Computed values

H-covered diamond(100) at 11.9 H atoms/nm², starting from the clean (2×1) symmetric-dimer surface, removal of one surface atom as CH(g), A = 1.01 nm² per surface cell | HSE06//r²SCAN+rVV10 (remark: not checked against measurements; an upper bound; r2SCAN+rVV10's magnetism here may be an artefact) | removal energy (at the easiest site found, with any ligands taken from the surface): 10.93 eV
CH<sub>2</sub>NH adsorbed on the Si-terminated Mo<sub>5</sub>Si<sub>3</sub>(110) surface | rev-vdW-DF2 | shortest bond from adsorbate C to surface Si: 1.95 Å | shortest bond from adsorbate N to surface Mo: 2.13 Å | C-H bond length within the adsorbate: 1.11 Å | C-N bond length within the adsorbate: 1.47 Å | N-H bond length within the adsorbate: 1.02 Å
In adatom on a free-standing 1H-WSe<sub>2</sub> monolayer with a nearest-neighbour Se divacancy in the top layer, in its adsorbed configuration, reached from the upper face | r²SCAN+rVV10 (remark: this method missed its lab check) | height above the sheet's mid-plane: 2.84 Å
amorphous Ta<sub>2</sub>O<sub>5</sub> with 4.7 OH/nm², HfCl4 adsorbed on a full inhibitor layer of aniline (bound by aniline + OH* → C6H6N* + H2O; 3.9 per nm²), 1.27 nm² slab cell, gas phase at 10 Pa | transition-state theory on ωB97M-V//r²SCAN+rVV10 (remark: not checked against measurements; one patch of a glass that a learned potential made; the slab has a lower form; with estimated vibrations) | log10 of the equilibrium fractional coverage by the intact molecule, ignoring reactions (250 °C): -6.8
Ru(0001) surface with a 1/4 ML p(2×2) oxygen adlayer in hcp hollow sites, surface Ru atom (bonded to 9 Ru, and to O and C of the adsorbate; 1.2 Å below the adsorbate-free surface's top heavy atom; one of 2 alike) beside intact adsorbed CoCp(CO)2, adsorbed at a surface density of 0.99 × 10¹⁴ per cm² | PBEsol ΔSCF on r²SCAN+rVV10 geometries (remark: its lab check passed, but had no case like this) | core-level Ru 3d5/2 binding energy (from the Fermi level, calibrated to one measured line): 279.82 eV | core-level Ru 3d5/2 binding-energy shift (relative to the substrate's own line): -0.18 eV
the fcc Cu(111) / 7 atomic planes of Ta-terminated rock-salt TaN(111) / fcc Cu(111) junction, listed from the bottom up, matched at 13:9:13 surface cells, strained by up to 1.5%, each crystal's close-packed rows turned from the last one's by 14° then 14°, the two leads aligned | r²SCAN + Landauer transport (remark: this method missed its lab check on sharp joins of pure metals; an idealized interface) | specific resistance: 2.15 fΩ m² | mean electron reflection probability: 70.5 % | Landauer conductance per area: 0.3279 ×10¹⁵ S/m²
Si(100)-(2×1), with one OH and one H on each dimer, and every OH on the same side of the row, C atom (in C5H9N2, which has no bond to the surface; bonded to H and 2 N) of reacted 1,3-dimethylimidazol-2-ylidene (turned into C5H9N2 (with H from the slab, with no bond to the surface)), coverage 0.85 per nm² | r²SCAN ΔSCF on r²SCAN+rVV10 geometries (remark: not checked against measurements; other products may be lower) | initial-state part of the C 1s shift (relative to C bonded to 2 N in gaseous IMe): 3.08 eV
bare TiN(100) slab, reaction [C4H9S]* + Mo(C6H6)2 → [C4H9S]Mo(C6H6)* + C6H6 at a full inhibitor layer of butanethiol (bound by BuSH → C4H9S* + ½ H2; 5.6 per nm²), less one molecule per cell,, 1.78 nm² slab cell, gas phase at 10 Pa | transition-state theory on optB88-vdW//r²SCAN+rVV10 (remark: not checked against measurements; from a constrained structure, not a true saddle; the reference layer relaxed to a lower form; with estimated vibrations) | log10 of the rate constant of the reaction from the adsorbed state in s⁻¹ (250 °C): -21.6
scission of CoCl* into Co* and Cl* on a CoAl(110) surface exposing both Al and Co | RPBE//rev-vdW-DF2 (remark: the program warned about an electronic state) | activation barrier from the adsorbed reactant: 0.76 eV
bare RuAl(110), Br atom (bonded to Si; one of 2 alike) of intact adsorbed SiBr4, coverage 1.00 per nm² | RPBE ΔSCF on r²SCAN+rVV10 geometries (remark: its lab check passed, but had no case like this; at best metastable, as a reacted form is lower; a charge-transfer final state, so the main line may lie higher) | core-level Br 3d5/2 binding energy (from the Fermi level, calibrated to one measured line): 70.29 eV
amorphous phase of LaAlO<sub>3</sub>, reaction La-O + H2O → La-OH + H-O of one molecule with one La-O bond, at one 2.5 Å bond chosen for a low-lying TS, where the attacked La has 6 O neighbors and the leaving O has 1 Al and 3 La, at 91°, 111° and 141° to the bond | r²SCAN on r²SCAN+rVV10 geometries (remark: barely checked against measurements; a learned potential made the glass; other bonds change too; probably about 0.2 eV too low, to judge by coupled cluster on molecules; the search is unsure in glasses with a metal; next to no barrier is left with zero-point energy; the attacked bond doesn't fully break) | activation barrier (from the molecule's lowest state beside the bond): 0.04 eV
GaN, Si-for-N substitution, total spin moment of 2 μB in the +1 charge state and 1 μB in the 0 charge state | DD-r²SCAN (remark: one charge is never the lowest (negative U); the same atoms are lower as another defect) | mass-weighted displacement ΔQ between the charge states (+1/0): 1.55 amu^½ Å | largest displacement of an atom between the charge states (+1/0): 0.10 Å
Ga<sub>2</sub>O<sub>3</sub> (amorphous), O atom (bonded to 3 Ga; 3.55 Å from the defect) at interstitial H (charge -1; as H on metal; nearest metals Ga at 1.6 Å, Ga at 2.3 Å, Ga at 2.6 Å, Ga at 2.7 Å and Ga at 3.1 Å) | HSE06 on r²SCAN geometries (remark: such values missed their lab check; a learned potential made the glass; usually not the lowest form at this charge; includes a lasting rearrangement of the glass) | quadrupole coupling C_Q of ¹⁷O: 6.55 MHz
gas-phase H<sub>2</sub>O activation by IrCl(CO)<sub>3</sub> through oxidative addition to yield IrH(OH)Cl(CO)<sub>3</sub> | CCSD(T)//ωB97X-D3(BJ) (remark: the same calculation in ωB97M-V missed its lab check on activation energies; its basis overbinds saddles with such heavy atoms, so the barrier is probably too low) | activation enthalpy at 298 K (from separated reactants, singlet path): 184.2 kJ/mol
amorphous indium gallium zinc oxide with an atomic ratio of In:Ga:Zn = 5:1:3, Zn atom (bonded to 4 O; 3.64 Å from the defect) at an O vacancy holding one H (charge -1; as H on metal; the missing O was bonded to 3 In and 1 Zn; nearest metals In at 1.9 Å, Zn at 2.3 Å, In at 2.3 Å, In at 2.5 Å and In at 3.7 Å) | DFT-r2SCAN (remark: such values missed their lab check; a learned potential made the glass; it may ionize in a larger cell; metals trap two of the electrons, and in HSE06 such forms are almost never as stable as charge +1) | quadrupole coupling C_Q of ⁶⁷Zn: 21.4 MHz | field-gradient asymmetry η: 0.14
InGaZnO<sub>4</sub> in a low-density amorphous state at 5.24 g/cm³, O atom (bonded to 4 In; 2.97 Å from the defect) at an O vacancy (charge 0; the missing O was bonded to 2 In and 1 Ga; nearest metals In at 2.4 Å, In at 2.5 Å, Ga at 3.1 Å, Ga at 3.4 Å and In at 3.5 Å) | DFT-r2SCAN (remark: not checked against measurements; a learned potential made the glass; with the core hole its sign may differ) | initial-state O 1s binding-energy shift (relative to its element's mean in the defect-free film): 0.18 eV | initial-state O 1s binding-energy shift (relative to the same atom without the defect): 0.17 eV
wurtzite AlN alloyed with Sc at 33.3% of the cation sites, (0001) film, -3% biaxial strain, one Al<sub>32</sub>Sc<sub>16</sub>N<sub>48</sub> SQS, single-domain | DFT-r2SCAN (remark: not checked against measurements) | piezoelectric constant d33,f of a clamped film (along its normal): 4.77 pm/V
gas-phase dissociative ionization e⁻ + InMe3(NH3) → InMe2(NH3)⁺ + CH3 + 2 e⁻ | CCSD(T)//ωB97X-D3(BJ) (remark: not checked against measurements) | thermochemical threshold energy at 0 K: 7.91 eV
uncovered (0001) face of cobalt, F atom (bonded to 3 Co of the surface; one of 3 alike) of reacted ClF3 (split into Cl (on Co) and 3 × F (on Co)), adsorbed at a surface density of 1.19 × 10¹⁴ per cm² | r²SCAN on r²SCAN+rVV10 geometries (remark: other products may be lower) | Bader charge of F (ground state): -0.69 e | Bader charge of F (with the core hole, counting its charge): -0.05 e | adsorbate's gain of Bader electrons with the core hole (which overstates the charge transfer): 0.41
gas-phase reaction BeH2 → BeH + H | ωB97M(2)//PBE0-D3(BJ) (remark: not checked against measurements) | bond dissociation enthalpy at 298 K: 389.8 kJ/mol
the gas-phase reaction AsCl2(OiPr) → AsCl2 + OiPr | a collision-limit estimate on r²SCAN-D4//PBE0-D3(BJ) (remark: not checked against measurements) | log10 of an upper bound on the high-pressure rate constant in s⁻¹ (200 °C): -13.1 | log10 of an upper bound on the high-pressure rate constant in s⁻¹ (300 °C): -7.3 | log10 of an upper bound on the high-pressure rate constant in s⁻¹ (400 °C): -3.3
uncovered (111) face of iridium, surface Ir atom (bonded to 9 Ir, and to Sn of the adsorbate; 0.1 Å above the adsorbate-free surface's top heavy atom) beside reacted Sn(NMe2)4 (split into C6H18N3Sn (on Ir) and C2H6N (on Ir)), adsorbed at a surface density of 0.98 × 10¹⁴ per cm² | PBEsol ΔSCF on r²SCAN+rVV10 geometries (remark: its lab check passed, but had no case like this; other products may be lower) | core-level Ir 4f7/2 binding energy (from the Fermi level, calibrated to one measured line): 60.52 eV | core-level Ir 4f7/2 binding-energy shift (relative to the substrate's own line): -0.29 eV
OH(ads) layer on NiSi(010) (Ni/Si-term., b < a < c), lateral cell area: 1.16 nm² | r²SCAN+rVV10//rev-vdW-DF2 (remark: not checked against measurements; the surface itself rearranges) | mean formation energy per adsorbate (8.7 per nm², against H2O(g) and H2(g)): -1.36 eV | mean formation energy per adsorbate (10.4 per nm², against H2O(g) and H2(g)): -1.20 eV | mean formation energy per adsorbate (12.1 per nm², against H2O(g) and H2(g)): -1.08 eV
monoclinic ZrO2 (space group P21/c), interstitial K | DFT-r2SCAN | distance from the K atom to its nearest neighbour, O (charge 0): 2.26 Å